When CuAlO2 (R-3m) is measured, the thermal conductivity is 3.5 W/(m K) (delafossite, 298 K, bulk material). We ran Boltzmann equation in PBEsol on delafossite CuAlO<sub>2</sub> [R-3m, rhombohedral] (temperature: 300, grain: 20) and found that its PBEsol-BTE ⟨κ<sub>lat</sub>⟩ at 300 K is 59.26 W m⁻¹ K⁻¹, its smallest eigenvalue of κ<sub>lat</sub> (PBEsol, phonon BTE, T = 300 K) is 53.96 W m⁻¹ K⁻¹, its ratio of κ<sub>ph</sub> in the most conductive direction to that in the least conductive (300 K, Boltzmann equation, PBEsol) is 1.29, its average phonon linewidth-to-frequency ratio at 300 K from the Boltzmann transport equation with PBEsol is 2.18 %, its coherence fraction κ<sub>C</sub>/κ<sub>L</sub> at 300 K (PBEsol, BTE) is 0.28 % and its directionally averaged κ<sub>L</sub> at 300 K for 20 nm grains from the PBEsol phonon BTE is 16.20 W m⁻¹ K⁻¹.